wurtzite AlN in P63mc, O on N's site next to interstitial H, charge +1, spin 1/2, about Cs symmetry, nucleus: N with 4 Al at 1.89 to 1.91 Å and 1 H at 2.08 Å, 2.08 Å from the atom with the most spin, mean of 2 alike | r2SCAN on HSE06 geometries (remark: this charge is never the stable one; in a test radical the isotropic part was over 25% off the all-electron value) | a_iso(¹⁴N) 17.5 MHz | dipolar hyperfine coupling T of ¹⁴N (A∥ = A_iso + 2T) 4.86 MHz
beta-Si3N4, Au_i, charge 0, spin 1/2, about C3h symmetry, nucleus: N with 3 Si at 1.75 to 1.77 Å, 2.54 Å from the atom with the most spin, mean of 3 alike | PBEsol on HSE06 geometries | a_iso(¹⁴N) 9.06 MHz | dipolar hyperfine coupling T of ¹⁴N (A∥ = A_iso + 2T) 4.44 MHz | ¹⁴N NQCC -1.60 MHz | ∫(ρ↑ − ρ↓) dV over the atom's Voronoi cell 0.086 electrons
wurtzite GaN, Mn_Ga, charge +2, spin 1, about C3v symmetry, nucleus: N with 1 Mn at 1.81 Å and 3 Ga at 2.04 Å, 1.81 Å from the atom with the most spin, mean of 4 alike | hybrid DFT (HSE06) | a_iso(¹⁴N) -3.33 MHz | dipolar hyperfine coupling T of ¹⁴N (A∥ = A_iso + 2T) -2.53 MHz | ¹⁴N NQCC 1.32 MHz | η 0.07 | ∫(ρ↑ − ρ↓) dV over the atom's Voronoi cell -0.076 electrons | s contribution to the site's PAW-sphere spin magnetisation -0.004 electrons
sinoite (Si2N2O), Vac_Si-H_i pair, charge -2, spin 1/2, about C1 symmetry, nucleus: N with 2 Si at 1.62 to 1.63 Å, 3.09 Å from the atom with the most spin | r2SCAN on HSE06 geometries (remark: in a test radical the isotropic part was over 25% off the all-electron value) | a_iso(¹⁴N) 15.0 MHz | dipolar hyperfine coupling T of ¹⁴N (A∥ = A_iso + 2T) 2.82 MHz